Simulation summary

crystal, space group, theory, result
In2Sr4Ba, #166, r²SCAN, shear modulus 11.6 GPa; Young's modulus 29.5 GPa; Poisson ratio 0.27; density 4.08 g/cm³; hydrostatic bulk modulus 20.8 GPa; universal anisotropy index 0.29
SrCa3Pd, Amm2, r²SCAN, interband ε2 (3 eV) 3.1; interband ε2 (5 eV) 2.4
Ba2AgAu3Bi4, P-4m2, r2SCAN+rVV10, resistivity times mean free path along worst axis 66.6 ×10⁻¹⁶ Ω m²
Ti10GeSb6, #162, r²SCAN, resistivity times mean free path along worst axis 33.4 ×10⁻¹⁶ Ω m²